## barium nickel aluminum silicide BaNiAlSi2 (#164)
DFT (r2SCAN) results
D_calc: 4.62 g/cm^3
ΔE vs. competing phases: 27 meV atom⁻¹
cohesive energy of the solid: 4.45 eV atom⁻¹
N(EF): 0.34 per eV per atom

## nickel palladium telluride NiPd7Te (#38)
DFT (r2SCAN) results
remark: the magnetic order is undecided
site magnetic moment (max.): 1.33 Bohr magnetons
saturation magnetization: 0.15 T
absolute spin polarisation at the Fermi level: 23 %
energy by which FM order is favored over the best competing order: 1 meV per magnetic atom